trigonal CaZn2As2 [P-3m1, trigonal], (10-11) facet by r2SCAN meta-GGA => surface energy 0.5 J/m²
orthorhombic Sc4GeS2 [Cmcm, orthorhombic], (131) facet by r2SCAN meta-GGA => surface energy 1.1 J/m²
orthorhombic ZrTi2Ni [Cmcm, orthorhombic], (100) facet, spin-unpolarized by r2SCAN meta-GGA => surface energy 2.1 J/m²
K2SbAs [P21/c], (10-1) surface by r2SCAN+rVV10 => surface energy 0.3 J/m²
orthorhombic Cr3BO6 [Pnma, orthorhombic], (201) facet by r2SCAN meta-GGA => surface energy 1.9 J/m²
Tl2Hg3Te4 [C2/c], (111) surface by r2SCAN+rVV10 => surface energy 0.3 J/m²
tetragonal ordered ZnGe0.5Si0.5As2 [I-4, tetragonal], (211) facet by r2SCAN meta-GGA => surface energy 0.8 J/m²
Sc2Fe3Al [R-3m], (11-23) surface by r2SCAN meta-GGA => surface energy 1.9 J/m²
La2Zr3Si4 [P21/c], (001) surface by r2SCAN meta-GGA => surface energy 1.4 J/m²
orthorhombic NaSn3Se4 [Cmmm, orthorhombic], (201) facet by r2SCAN+rVV10 => surface energy 0.3 J/m²
hexagonal Ca3SbN [P6_3/mmc, hexagonal], (11-20) facet by r2SCAN+rVV10 => surface energy 1.1 J/m²
Ti5O2 [C2/c], (001) surface by r2SCAN meta-GGA => surface energy 2.2 J/m²
monoclinic Cu3AsSeS3 [Cm, monoclinic], (221) facet by r2SCAN meta-GGA => surface energy 0.3 J/m²
hexagonal Sc2SbTe [P6_3/mmc, hexagonal], (20-21) facet by r2SCAN+rVV10 => surface energy 1.0 J/m²
tetragonal BeCdSi2Sb4 [I-4, tetragonal], (100) facet by r2SCAN meta-GGA => surface energy 0.5 J/m²
KCu3Te3 [R-3], (0001) surface by r2SCAN meta-GGA => surface energy 0.2 J/m²
VFe [Pm-3m], (110) surface by r2SCAN meta-GGA => surface energy 2.4 J/m²
Ca3In2As4 [Pnnm], (010) surface by r2SCAN+rVV10 => surface energy 0.9 J/m²
MgZn4S5 [P3m1], (11-20) surface by r2SCAN meta-GGA => surface energy 0.5 J/m²
monoclinic SbTe5 [P2/m, monoclinic], (001) facet by r2SCAN+rVV10 => surface energy 0.5 J/m²
hexagonal MnCu4In [P6_3mc, hexagonal], (11-23) facet by r2SCAN meta-GGA => surface energy 1.6 J/m²
orthorhombic Sr2CuGeSi2 [Fmmm, orthorhombic], (011) facet by r2SCAN meta-GGA => surface energy 1.0 J/m²
orthorhombic NiMnFeO4 [Imma, orthorhombic], (001) facet by r2SCAN meta-GGA => surface energy 1.4 J/m²
La3SbO [Pm-3m], (100) surface by r2SCAN+rVV10 => surface energy 0.9 J/m²